DFT results

the aqueous cleavage of the Ge-O bond of Ge(GeH3)3-OH (a cluster model of germanium) by HF2⁻ (associative pathway, 3 additional explicit waters, etchant concentration 1 mol/L) was studied in ωB97M-V/SMD//B3LYP-D4 (remark: this method missed its lab check), where its electronic energy of the first intermediate relative to the separated reactants (adduct) equals -21.4 kJ/mol and its electronic energy of the second intermediate relative to the separated reactants (adduct) equals -42.7 kJ/mol.